Calculated properties

DFT (PBEsol) run on N3 Ta1 Ti2 (space group #186) finished: second-order elastic constant C33 = 351.8 GPa, second-order elastic constant C44 = 24.84 GPa, Poisson's ratio (Voigt–Reuss–Hill average) = 0.411, longitudinal sound speed in the polycrystalline material = 6.256 km s⁻¹, shear sound speed (polycrystalline) = 2.434 km s⁻¹, θD from elastic constants = 357.3 K
HSEsol run on Al1 B1 Nb1 Ti2 (space group #123) finished: second-order elastic constant C33 = 385.1 GPa, second-order elastic constant C44 = 81.32 GPa, Poisson's ratio (Voigt–Reuss–Hill average) = 0.229, longitudinal sound speed in the polycrystalline material = 7.912 km s⁻¹, shear sound speed (polycrystalline) = 4.690 km s⁻¹, θD from elastic constants = 623.8 K
DFT (PBEsol) run on La1 P2 Pt2 Sr1 (space group #164) finished: second-order elastic constant C33 = 131.3 GPa, second-order elastic constant C44 = 40.71 GPa, Poisson's ratio (Voigt–Reuss–Hill average) = 0.310, longitudinal sound speed in the polycrystalline material = 4.319 km s⁻¹, shear sound speed (polycrystalline) = 2.266 km s⁻¹, θD from elastic constants = 273.5 K
DFT (PBEsol) run on HfGaAs (space group P4/nmm) finished: second-order elastic constant C33 = 167.7 GPa, second-order elastic constant C44 = 26.52 GPa, polarization-averaged intraband plasma energy = 5.892 eV, Drude ħω_p (ab-plane component) = 6.050 eV, Drude plasma energy ħω_p along the c axis = 5.562 eV, ρ0λ averaged over transport directions = 9.870 10⁻¹⁶ Ω m²
DFT (PBEsol) run on Al1 Cu1 Mg2 Te4 (space group #121) finished: second-order elastic constant C33 = 62.66 GPa, second-order elastic constant C44 = 19.91 GPa, frequency of the highest optical mode at Γ in the computed cell = 299.0 cm-1, Poisson's ratio (Voigt–Reuss–Hill average) = 0.340, longitudinal sound speed in the polycrystalline material = 3.849 km s⁻¹, shear sound speed (polycrystalline) = 1.895 km s⁻¹
DFT (PBEsol) run on TiNb2AlC2 (space group P3m1) finished: second-order elastic constant C33 = 323.8 GPa, second-order elastic constant C44 = 152.8 GPa, Poisson's ratio (Voigt–Reuss–Hill average) = 0.218, longitudinal sound speed in the polycrystalline material = 7.885 km s⁻¹, shear sound speed (polycrystalline) = 4.737 km s⁻¹, θD from elastic constants = 664.6 K
hybrid DFT (HSE06) run on Ag2 Pt3 Zn1 (space group #123) finished: second-order elastic constant C33 = 190.8 GPa, second-order elastic constant C44 = 61.33 GPa, Poisson's ratio (Voigt–Reuss–Hill average) = 0.371, longitudinal sound speed in the polycrystalline material = 3.850 km s⁻¹, shear sound speed (polycrystalline) = 1.746 km s⁻¹, θD from elastic constants = 234.6 K
DFT (PBEsol) run on Ag1 Cl6 Na2 Y1 (space group #146) finished: second-order elastic constant C33 = 37.39 GPa, second-order elastic constant C44 = 7.27 GPa, Poisson's ratio (Voigt–Reuss–Hill average) = 0.382, longitudinal sound speed in the polycrystalline material = 3.568 km s⁻¹, shear sound speed (polycrystalline) = 1.562 km s⁻¹, θD from elastic constants = 179.6 K
DFT (PBEsol) run on ordered Mg0.5Zn3.5S3O (space group #156) finished: second-order elastic constant C33 = 161.6 GPa, second-order elastic constant C44 = 27.74 GPa, frequency of the highest optical mode at Γ in the computed cell = 529.3 cm-1, MgZn7O8–MgZn7S8 mixing energy (P3m1 endmembers as reference) = 49.49 meV/atom, Poisson's ratio (Voigt–Reuss–Hill average) = 0.333, longitudinal sound speed in the polycrystalline material = 5.560 km s⁻¹
DFT (PBEsol) run on Ga3Al2P3Sb2 (space group R3m) finished: second-order elastic constant C33 = 139.8 GPa, second-order elastic constant C44 = 33.60 GPa, Poisson's ratio (Voigt–Reuss–Hill average) = 0.265, calculated Vickers hardness (empirical relation) = 5.672 GPa, longitudinal sound speed in the polycrystalline material = 5.262 km s⁻¹, shear sound speed (polycrystalline) = 2.976 km s⁻¹
DFT (PBEsol) run on Al2 In1 La1 Si1 (space group #107) finished: second-order elastic constant C33 = 101.3 GPa, second-order elastic constant C44 = 18.90 GPa, polarization-averaged intraband plasma energy = 4.596 eV, Drude ħω_p (ab-plane component) = 4.312 eV, Drude plasma energy ħω_p along the c axis = 5.116 eV, ρ0λ averaged over transport directions = 15.71 10⁻¹⁶ Ω m²
HSE12 run on Nb2PbC (space group P63/mmc) finished: second-order elastic constant C33 = 245.7 GPa, second-order elastic constant C44 = 91.80 GPa, Poisson's ratio (Voigt–Reuss–Hill average) = 0.303, longitudinal sound speed in the polycrystalline material = 5.138 km s⁻¹, shear sound speed (polycrystalline) = 2.729 km s⁻¹, θD from elastic constants = 358.8 K
DFT (LDA) run on ordered Mg0.5Cd0.5O (space group #160) finished: second-order elastic constant C33 = 223.1 GPa, second-order elastic constant C44 = 22.69 GPa, Poisson's ratio (Voigt–Reuss–Hill average) = 0.387, longitudinal sound speed in the polycrystalline material = 5.468 km s⁻¹, shear sound speed (polycrystalline) = 2.346 km s⁻¹, θD from elastic constants = 332.4 K
DFT (r2SCAN) run on Ba1 Ca8 P6 (space group #148) finished: second-order elastic constant C33 = 47.38 GPa, second-order elastic constant C44 = 33.98 GPa, frequency of the highest optical mode at Γ in the computed cell = 286.9 cm-1, Poisson's ratio (Voigt–Reuss–Hill average) = 0.276, longitudinal sound speed in the polycrystalline material = 5.380 km s⁻¹, shear sound speed (polycrystalline) = 2.995 km s⁻¹
HSE06+D3(BJ) run on Pt2 S4 Se2 Sn1 (space group #156) finished: second-order elastic constant C33 = 39.51 GPa, second-order elastic constant C44 = 25.93 GPa, Poisson's ratio (Voigt–Reuss–Hill average) = 0.231
hybrid DFT (HSE06) run on C1 Hf2 Sb1 (space group #194) finished: second-order elastic constant C33 = 287.0 GPa, second-order elastic constant C44 = 122.7 GPa, Poisson's ratio (Voigt–Reuss–Hill average) = 0.334, longitudinal sound speed in the polycrystalline material = 4.461 km s⁻¹, shear sound speed (polycrystalline) = 2.229 km s⁻¹, θD from elastic constants = 288.0 K
DFT (PBEsol) run on La2Ag6AlGa3 (space group P-6m2) finished: second-order elastic constant C33 = 144.6 GPa, second-order elastic constant C44 = 39.78 GPa, Poisson's ratio (Voigt–Reuss–Hill average) = 0.351, longitudinal sound speed in the polycrystalline material = 4.000 km s⁻¹, shear sound speed (polycrystalline) = 1.918 km s⁻¹, θD from elastic constants = 237.6 K
DFT (PBEsol) run on C2 Mo1 Si1 Ti2 (space group #186) finished: second-order elastic constant C33 = 372.6 GPa, second-order elastic constant C44 = 186.8 GPa, Poisson's ratio (Voigt–Reuss–Hill average) = 0.237, longitudinal sound speed in the polycrystalline material = 8.457 km s⁻¹, shear sound speed (polycrystalline) = 4.965 km s⁻¹, θD from elastic constants = 723.7 K
DFT (PBEsol) run on InGa2AlSb4 (space group I-4) finished: second-order elastic constant C33 = 74.57 GPa, second-order elastic constant C44 = 35.12 GPa, Poisson's ratio (Voigt–Reuss–Hill average) = 0.267, calculated Vickers hardness (empirical relation) = 4.156 GPa, longitudinal sound speed in the polycrystalline material = 4.046 km s⁻¹, shear sound speed (polycrystalline) = 2.281 km s⁻¹
r²SCAN+rVV10 run on Zr2S3Te (space group P3m1) finished: second-order elastic constant C33 = 32.54 GPa, second-order elastic constant C44 = 6.29 GPa, Poisson's ratio (Voigt–Reuss–Hill average) = 0.262
DFT (PBEsol) run on ordered SrCdSi0.5Ge0.5 (space group #99) finished: second-order elastic constant C33 = 81.72 GPa, second-order elastic constant C44 = 29.92 GPa, Poisson's ratio (Voigt–Reuss–Hill average) = 0.239, longitudinal sound speed in the polycrystalline material = 4.002 km s⁻¹, shear sound speed (polycrystalline) = 2.344 km s⁻¹, θD from elastic constants = 264.2 K
DFT (PBEsol) run on Al3 Lu1 Pt2 (space group #191) finished: second-order elastic constant C33 = 324.2 GPa, second-order elastic constant C44 = 77.55 GPa, polarization-averaged intraband plasma energy = 5.144 eV, Drude ħω_p (ab-plane component) = 4.787 eV, Drude plasma energy ħω_p along the c axis = 5.793 eV, ρ0λ averaged over transport directions = 13.57 10⁻¹⁶ Ω m²
DFT (PBEsol) run on Pt2 Ta5 (space group #139) finished: second-order elastic constant C33 = 325.5 GPa, second-order elastic constant C44 = 89.75 GPa, Poisson's ratio (Voigt–Reuss–Hill average) = 0.347, longitudinal sound speed in the polycrystalline material = 4.299 km s⁻¹, shear sound speed (polycrystalline) = 2.081 km s⁻¹, θD from elastic constants = 271.0 K
DFT (PBEsol) run on In1 O6 Sc1 Sn1 Sr1 (space group #146) finished: second-order elastic constant C33 = 202.7 GPa, second-order elastic constant C44 = 56.39 GPa, Poisson's ratio (Voigt–Reuss–Hill average) = 0.315, longitudinal sound speed in the polycrystalline material = 6.225 km s⁻¹, shear sound speed (polycrystalline) = 3.237 km s⁻¹, θD from elastic constants = 456.6 K